DFT results

Task: estimate the WC result for a sheet of WSTe [Pm] (2L).
Answer: CBM depth below vacuum 3.9 eV

Task: estimate the PBEsol result for MgAg8In2 [C2/m].
Answer: DOS within ~0.4 eV of EF 0.273 states/eV per atom

Task: estimate the PBEsol result for C substituting for N (3-fold site) in Hf3N2O3 [Cmc21] (1 in 8).
Answer: net spin magnetisation per cell 1 μ_B and maximum local spin moment 0.453 μ_B

Q: What does AM05 give for Bi substituting for Lu in M-type LuTaO4 [C2/c] (1 in 4) (remark: doubtful: it includes the strain energy of another functional's geometry)?
A: The substitutional energy is 6.2 eV.

Q: What does PET-MAD-S 1.6 (machine-learned potential) give for YZrSe3 [P2_1/m]?
A: The min. optical phonon freq. at Γ (imag. as negative) is 69.93 cm^-1.

Q: What does MACE-MPA-0+D3(BJ) (machine-learned potential) give for a sheet of ordered Hf0.5Zr0.5S1.5Se0.5 [C2/m] (2L)?
A: The cleavage energy Ecl is 0.4 J/m².

Q: What does r2SCAN give for a neutral Se vacancy (next to 4 Hg) in CdHg5Se2Te4 [Cm] (36-atom simulation cell)?
A: The theoretical widest DOS gap near the Fermi level EF is 0.228 eV and the theoretical HOMO-LUMO energy gap ΔEHL is 0.228 eV.

Q: What does r2SCAN give for MgIn2CuAl3Ge2 [Amm2]?
A: The theoretical density is 5.406 g cm⁻³, the average nearest-neighbor distance is 2.646 Å, the cell length a is 4.097 Å, the cell parameter along the b axis is 11.69 Å, the lattice constant c is 6.973 Å and the average distance d_avg from Mg to the 11 nearest atoms is 3.031 Å.

Task: estimate the PET-OMat-S (machine-learned potential) result for a neutral Si vacancy in YNiCuSi2 [I-4m2] (25-atom supercell, referenced to the pure elements).
Answer: defect formation energy 2.5 eV

Q: What does PBEsol give for Mo on the Ga site in delafossite CuGaO2 (x_Mo = 14.3%)?
A: The theoretical HOMO-LUMO energy gap ΔEHL is 0.189 eV.

Q: What does r2SCAN give for Ti on the Al site (site 1 of 2) in InAl2As3 [Cc] (1/12 substitution)?
A: The substitutional energy is 0.6 eV.

Q: What does MACE-MPA-0 (machine-learned potential) give for the (100) facet of CdHg2S3 [Imm2] (t_film = 10.4 Å)?
A: The surface energy σ is 0.2 J/m².

Task: estimate the MACE-MPA-0 (machine-learned potential) result for a neutral Al-on-Pd antisite (site 1 of 5) in Sc3Pd12Al [P4/mmm] (32-atom cell, from the pure elements).
Answer: defect formation energy -0.3 eV

Task: estimate the r²SCAN+rVV10 result for NbRhAs2 [Pnma].
Answer: DOS within ~0.4 eV of EF 0.457 states/eV per atom

Task: estimate the HISS result for RbNpCuS3 [Cmcm].
Answer: net magnetic moment μ 0.5 Bohr magnetons per atom

Q: What does HSE06 give for the (110) facet of SrGaTaO5 [C2/c] (t_film = 10.4 Å)?
A: The average nearest-neighbor distance is 1.916 Å, the film thickness measured between the outermost atomic centers is 8.763 Å and the closest atom–atom distance is 1.797 Å.